Simulation summary

- Ti2AlC (P63/mmc), P migration by the interstitial mechanism: RPBE on rescaled r2SCAN geometries (remark: not checked against measurements) migration barrier for diffusion within the (001) plane (without zero-point energy) 0.33 eV, migration barrier for diffusion within the (001) plane (with zero-point energy from r2SCAN) 0.31 eV
- Ta2C (P-3m1, trigonal), O diffusing interstitially: r²SCAN (remark: not checked against measurements) migration barrier for diffusion within the (001) plane (without zero-point energy) 1.83 eV, migration barrier for diffusion within the (001) plane (with zero-point energy) 1.79 eV
- W2C (P-31m, trigonal), N diffusing interstitially, at the energy minimum N displaces one C atom and sits on its lattice site: RPBE on rescaled r2SCAN geometries (remark: not checked against measurements; the lowest interstitial has a host atom off its site, which may take a high barrier to reach; in the undisturbed crystal it would dissolve less, bind to vacancies more strongly and perhaps move faster; reaching this path from the most stable site may cost more) migration barrier for diffusion within the (001) plane (without zero-point energy) 0.99 eV, migration barrier for diffusion within the (001) plane (with zero-point energy from r2SCAN) 0.97 eV
- TaB2 (P6/mmm, hexagonal), C diffusing interstitially: r²SCAN (remark: not checked against measurements; the real crystal is probably full of vacancies, unlike this ideal one) migration barrier for diffusion within the (001) plane (without zero-point energy) 0.63 eV, migration barrier for diffusion within the (001) plane (with zero-point energy) 0.59 eV
- Al3Nb (I4/mmm, tetragonal), Cl diffusing interstitially: r2SCAN+rVV10 on rescaled r2SCAN geometries (remark: not checked against measurements) migration barrier for diffusion within the (001) plane (without zero-point energy) 0.68 eV, migration barrier for diffusion within the (001) plane (with zero-point energy from r2SCAN) 0.67 eV
- NbN (P-6m2, hexagonal), C diffusing interstitially, at the energy minimum C displaces one N atom and sits on its lattice site: PBEsol on rescaled r2SCAN geometries (remark: not checked against measurements) migration barrier for diffusion within the (001) plane (without zero-point energy) 1.89 eV, migration barrier for diffusion within the (001) plane (with zero-point energy from r2SCAN) 1.83 eV
- Hf (P63/mmc), Cl migration by the interstitial mechanism: r2SCAN+rVV10 on rescaled r2SCAN geometries (remark: not checked against measurements) migration barrier for diffusion within the (001) plane (without zero-point energy) 2.09 eV, migration barrier for diffusion within the (001) plane (with zero-point energy from r2SCAN) 2.07 eV
- Ta4N3 (I4/mmm, tetragonal), H diffusing interstitially: RPBE on rescaled r2SCAN geometries (remark: not checked against measurements) migration barrier for diffusion within the (001) plane (without zero-point energy) 2.78 eV, migration barrier for diffusion within the (001) plane (with zero-point energy from r2SCAN) 2.87 eV